DFT results

formula & case & theory & remark & log10 of the prefactor of the reaction from the adsorbed state in s⁻¹ (250 °C) & log10 of the rate constant of the reaction from the adsorbed state in s⁻¹ (250 °C) \\
\hline
bare Ru(0001) & reaction Hf(OtBu)4 → Hf(OtBu)3* + OtBu* (Hf(OtBu)4 = tetrakis(tert-butoxo)hafnium) at a full inhibitor layer of (dimethylamino)trimethylsilane (bound by SiMe3(NMe2) → SiC5H14N* + ½ H2; 1.9 per nm²), 1.57 nm² cell, gas at 10 Pa & transition-state theory on r2SCAN+rVV10 & not checked against measurements; from a constrained structure, not a true saddle; the inhibitors move aside, over an unknown barrier; with estimated vibrations & 11.8 & -15.3 \\
amorphous SiO2 with 4.1 OH per nm² & reaction [C2H3O2]* + RuCp2 → C5H5* + [C2H3O2]Ru(C5H5) (RuCp2 = bis(cyclopentadienyl)ruthenium) at a full inhibitor layer of acetic acid (bound by AcOH + OH* → C2H3O2* + H2O; 3.4 per nm²), 1.45 nm² cell, gas at 10 Pa & transition-state theory on r2SCAN+rVV10 & not checked against measurements; from a constrained structure, not a true saddle; one patch of a glass that a learned potential made; the slab has a lower form; with estimated vibrations & 11.6 & -25.7 \\